1. bcc Mo Σ3 (111)[1-10] symmetric tilt grain boundary containing S solute, Mo-site substitution at the site of greatest compression, GB area per solute 0.69 nm²: DFT (r2SCAN) (remark: this method missed its lab check) impurity segregation energy with respect to the substitutional position in bulk Mo (negative = attractive) -2.23 eV
2. titanium at the coincidence-lattice interface between the (110) face of Mo and the (001) face of TiN, one solute per 0.84 nm² of interface, lattice-matched at 12:10 surface cells with a 26.2° twist, mismatch strain of -1.9% and -4.1% taken up by TiN: DFT (r2SCAN) (remark: not checked against measurements; an idealized interface, with no sites tried inside the TiN) E_seg,min (from a bulk Mo substitutional site, negative if bound) -0.09 eV